DFT results

compound	system	theory	remark	result
amorphous InGaZnO4 of low density (5.24 g/cm³)	11 O atoms (those within 4 Å of the defect) at interstitial H (charge -1; as H on metal; nearest metals Zn at 1.7 Å, Zn at 1.8 Å, Ga at 3.3 Å, In at 3.5 Å and In at 3.6 Å)	r²SCAN	not checked against measurements; a learned potential made the glass; usually not the lowest form at this charge; includes a lasting rearrangement of the glass; without the cell's charged background, about 0.2 eV higher per unit of positive charge	mean O 1s binding energy shift in the initial-state approximation, relative to the same atoms without the defect 0.21 eV
amorphous mixed oxide of indium, gallium and zinc in the atomic proportions 2:1:1	13 O atoms (those within 4 Å of the defect) at an O vacancy (charge +2; the missing O was bonded to 2 Ga and 1 Zn; nearest metals Zn at 2.0 Å, Ga at 2.2 Å, Ga at 2.3 Å, Ga at 2.5 Å and Ga at 3.3 Å)	r²SCAN	not checked against measurements; a learned potential made the glass; without the cell's charged background, about 0.2 eV higher per unit of positive charge	mean O 1s binding energy shift in the initial-state approximation, relative to the same atoms without the defect 0.36 eV
amorphous gallium zinc oxide with an atomic Ga:Zn ratio of 1:1	17 O atoms (those within 4 Å of the defect) at an O vacancy holding one H (charge -1; as H on metal; the missing O was bonded to 2 Ga and 2 Zn; nearest metals Ga at 1.3 Å, Zn at 1.8 Å, Zn at 2.1 Å, Zn at 3.2 Å and Zn at 3.4 Å)	r²SCAN	not checked against measurements; a learned potential made the glass; metals trap two of the electrons, and in HSE06 such forms are almost never as stable as charge +1; without the cell's charged background, about 0.2 eV higher per unit of positive charge	mean O 1s binding energy shift in the initial-state approximation, relative to the same atoms without the defect -0.13 eV
amorphous mixed oxide of indium, gallium and zinc in the atomic proportions 1:3:2	10 non-hydroxyl O atoms (those within 4 Å of the defect) at interstitial H (charge -1; as a hydroxyl; nearest metals Ga at 2.4 Å, Ga at 2.5 Å, Zn at 2.6 Å, Zn at 2.7 Å and In at 2.8 Å)	r²SCAN	not checked against measurements; a learned potential made the glass; metals trap two of the electrons, and in HSE06 such forms are almost never as stable as charge +1; without the cell's charged background, about 0.2 eV higher per unit of positive charge	mean O 1s binding energy shift in the initial-state approximation, relative to the same atoms without the defect -0.02 eV
a-Ta2O5 between two TiN(001) contacts	model's 49 O atoms bonded to two Ta in the amorphous Ta2O5 in a stack	PBEsol on r2SCAN geometries	atoms' shifts narrowly missed their lab check; one small model of the interface; the shift's zero is unsure by a few tenths of an eV	average initial-state O 1s binding energy minus the mean value in the amorphous Ta2O5 layer 3–5.5 Å from the metal -0.07 eV; min. initial-state O 1s BE shift vs. the mean BE in a-Ta2O5, 3–5.5 Å from the metal -0.57 eV; maximum initial-state contribution to the O 1s binding-energy shift, measured from the mean line 3 to 5.5 Å into the amorphous Ta2O5 from the metal 0.50 eV
amorphous In-Ga oxide (In:Ga = 3:1)	11 O atoms (those within 4 Å of the defect) at an O vacancy (charge +2; the missing O was bonded to 4 In; nearest metals In at 2.3 Å, In at 2.3 Å, In at 2.5 Å, In at 3.0 Å and In at 3.2 Å)	r²SCAN	not checked against measurements; a learned potential made the glass; includes a lasting rearrangement of the glass; without the cell's charged background, about 0.2 eV higher per unit of positive charge	mean O 1s binding energy shift in the initial-state approximation, relative to the same atoms without the defect 0.20 eV
amorphous mixed oxide of indium, gallium and zinc in the atomic proportions 1:3:6	10 O atoms (those within 4 Å of the defect) at an O vacancy holding one H (charge -1; as H on metal; the missing O was bonded to 2 Ga and 2 Zn; nearest metals Ga at 1.8 Å, Ga at 2.2 Å, Zn at 2.4 Å, Zn at 2.6 Å and Zn at 2.9 Å)	r²SCAN	not checked against measurements; a learned potential made the glass; metals trap two of the electrons, and in HSE06 such forms are almost never as stable as charge +1; without the cell's charged background, about 0.2 eV higher per unit of positive charge	mean O 1s binding energy shift in the initial-state approximation, relative to the same atoms without the defect -0.06 eV
amorphous indium zinc oxide with an atomic In:Zn ratio of 1:3	12 non-hydroxyl O atoms (those within 4 Å of the defect) at interstitial H (charge +1; as a hydroxyl; nearest metals Zn at 2.3 Å, Zn at 2.4 Å, Zn at 2.4 Å, Zn at 2.6 Å and Zn at 2.6 Å)	r²SCAN	not checked against measurements; a learned potential made the glass; without the cell's charged background, about 0.2 eV higher per unit of positive charge	mean O 1s binding energy shift in the initial-state approximation, relative to the same atoms without the defect 0.10 eV
amorphous Al2O3 on amorphous In3GaZn2O8	model's 2 O atoms bonded to two Ga and one In in the amorphous In3GaZn2O8 in a stack	PBEsol on HSE06 geometries	atoms' shifts narrowly missed their lab check; one small model of the interface	mean initial-state O 1s binding energy shift relative to the average in the amorphous In3GaZn2O8 interior 0.70 eV; minimum initial-state O 1s core-level shift relative to the mean line inside the amorphous In3GaZn2O8 0.62 eV; O 1s ΔBE_max (initial state, vs. a-In3GaZn2O8 interior mean) 0.77 eV
amorphous indium zinc oxide with an atomic In:Zn ratio of 1:2	12 non-hydroxyl O atoms (those within 4 Å of the defect) at interstitial H (charge -1; as a hydroxyl; nearest metals In at 2.6 Å, Zn at 2.7 Å, In at 2.8 Å, Zn at 2.8 Å and Zn at 2.9 Å)	r²SCAN	not checked against measurements; a learned potential made the glass; metals trap two of the electrons, and in HSE06 such forms are almost never as stable as charge +1; includes a lasting rearrangement of the glass; without the cell's charged background, about 0.2 eV higher per unit of positive charge	mean O 1s binding energy shift in the initial-state approximation, relative to the same atoms without the defect -0.03 eV
amorphous In-Ga-Zn oxide (In:Ga:Zn = 4:2:3)	18 non-hydroxyl O atoms (those within 4 Å of the defect) at an O vacancy holding two H (charge +2; as one H on metal and a hydroxyl; the missing O was bonded to 1 In, 1 Ga and 2 Zn; nearest metals Ga at 1.8 Å, Zn at 2.1 Å, In at 2.5 Å, Zn at 2.9 Å and Zn at 3.5 Å)	r²SCAN	not checked against measurements; a learned potential made the glass; without the cell's charged background, about 0.2 eV higher per unit of positive charge	mean O 1s binding energy shift in the initial-state approximation, relative to the same atoms without the defect 0.20 eV
amorphous mixed oxide of indium, gallium and zinc in the atomic proportions 1:1:2	11 O atoms (those within 4 Å of the defect) at an O vacancy holding one H (charge +1; as H on metal; the missing O was bonded to 2 Ga and 1 Zn; nearest metals Ga at 1.8 Å, Ga at 2.1 Å, Ga at 3.2 Å, Zn at 3.4 Å and Zn at 3.4 Å)	r²SCAN	not checked against measurements; a learned potential made the glass; includes a lasting rearrangement of the glass; without the cell's charged background, about 0.2 eV higher per unit of positive charge	mean O 1s binding energy shift in the initial-state approximation, relative to the same atoms without the defect 0.15 eV
HfO2 on (001)-oriented Ge	model's 6 O atoms bonded to two Hf and one Ge in the amorphous HfO2 in a stack	PBEsol on HSE06 geometries	atoms' shifts narrowly missed their lab check; one small model of the interface	mean initial-state O 1s binding energy shift relative to the average in the amorphous HfO2 interior 0.74 eV; minimum initial-state O 1s core-level shift relative to the mean line inside the amorphous HfO2 0.30 eV; O 1s ΔBE_max (initial state, vs. a-HfO2 interior mean) 1.11 eV
amorphous mixed oxide of indium, gallium and zinc in the atomic proportions 1:4:1	10 O atoms (those within 4 Å of the defect) at an O vacancy (charge 0; the missing O was bonded to 1 In and 2 Ga; nearest metals In at 1.1 Å, Ga at 1.5 Å, Ga at 3.2 Å, Ga at 3.3 Å and Ga at 3.4 Å)	r²SCAN	not checked against measurements; a learned potential made the glass; includes a lasting rearrangement of the glass	mean O 1s binding energy shift in the initial-state approximation, relative to the same atoms without the defect -0.06 eV
amorphous gallium zinc oxide with an atomic Ga:Zn ratio of 1:2	10 non-hydroxyl O atoms (those within 4 Å of the defect) at interstitial H (charge -1; as a hydroxyl; nearest metals Ga at 2.3 Å, Ga at 2.5 Å, Ga at 2.6 Å, Zn at 3.1 Å and Zn at 3.1 Å)	r²SCAN	not checked against measurements; a learned potential made the glass; metals trap two of the electrons, and in HSE06 such forms are almost never as stable as charge +1; without the cell's charged background, about 0.2 eV higher per unit of positive charge	mean O 1s binding energy shift in the initial-state approximation, relative to the same atoms without the defect -0.27 eV
amorphous mixed oxide of indium, gallium and zinc in the atomic proportions 3:1:1	10 non-hydroxyl O atoms (those within 4 Å of the defect) at interstitial H (charge +1; as a hydroxyl; nearest metals In at 2.6 Å, In at 2.7 Å, Zn at 2.9 Å, In at 2.9 Å and In at 3.1 Å)	r²SCAN	not checked against measurements; a learned potential made the glass; without the cell's charged background, about 0.2 eV higher per unit of positive charge	mean O 1s binding energy shift in the initial-state approximation, relative to the same atoms without the defect 0.10 eV
amorphous In-Ga-Zn oxide (In:Ga:Zn = 2:2:1)	98 O atoms, defect-free, quenched sample 4	r²SCAN	not checked against measurements; a learned potential made the glass	mean initial-state ΔEB(O 1s) for the 7 sites with 2 Ga + 1 Zn coordination (zero at the mean of all O sites) 0.10 eV; initial-state O 1s core-level shift (CLS) from the mean binding energy of all O sites, averaged over the 3 with 3 Ga nearest neighbours -0.18 eV; mean initial-state ΔEB(O 1s) for the 19 sites with 2 In + 1 Ga coordination (zero at the mean of all O sites) -0.11 eV; mean initial-state ΔEB(O 1s) for the 4 sites with 2 In + 2 Ga coordination (zero at the mean of all O sites) 0.16 eV; average initial-state O 1s XPS chemical shift from the overall mean binding energy for the 5 atoms coordinated to 2 In, 1 Ga and 1 Zn 0.16 eV; mean initial-state ΔEB(O 1s) for the 3 sites with 2 In + 1 Zn coordination (zero at the mean of all O sites) -0.40 eV